Calculated properties

| formula | symmetry | case | theory | remark | result |
|---|---|---|---|---|---|
| Cd<sub>3</sub>ZnSe<sub>2</sub>Te<sub>2</sub> | Cm | - | PBE | - | unit-cell parameter a 14.74 angstrom; unit-cell edge length b 4.442 angstrom; c 7.730 angstrom; theoretical density 5.439 g/cm3; mean nearest-neighbour distance 2.645 angstrom; lattice angle β of the conventional cell 100.2 deg |
| hcp zinc | - | - | PBEsol | - | average DOS within approximately ±0.2 eV of the Fermi level 0.193 states/eV per atom; average Fermi velocity 14.72 10⁵ m/s |
| SnSiO<sub>4</sub> | Cmmm | (010) surface plane, 13.0 Å thick film | PBE | - | specific surface energy 1.0 J m-2 |
| Sr6N2BiSb | Fm-3m | - | PBEsol | doubtful: the gap is so narrow that the bands may be inverted | electron effective mass 0.18 m₀ |
| magnesium metasilicate (MgSiO<sub>3</sub>) | C2/m | (001) surface plane, 11.1 Å thick film | PBE+D3(BJ) | - | CBM depth below vacuum 3.7 eV |
| PbCdSe<sub>2</sub> | R-3m | - | PBEsol | doubtful: the gap is so narrow that the bands may be inverted | direction-averaged hole mass m<sub>h</sub> (harmonic mean) 0.390 m₀ |
| graphite (carbon) | P6<sub>3</sub>/mmc | point defect V<sub>C</sub><sup>0</sup> (site 2 of 2), supercell of 48 atoms | vdW-DF-C09 | doubtful | total spin moment per cell 0.231 Bohr magnetons; maximum atom-resolved spin moment 0.080 Bohr magnetons |
| WSnTe<sub>4</sub> | Imma | (110) surface plane, 11.1 Å thick film | PBEsol | doubtful: the cells may differ in a second way, such as a distortion that only some of them made, so their differences needn't come from the stated change | WF 4.6 eV |